Calculations on BaLaScHfO6 (R3) with OFR2 (remark: doubtful: the cell and its end members may not have kept one structure) yield a formation energy referenced to the R3 phases of BaLa2HfO6 and BaSc2HfO6 of -12.21 meV/atom.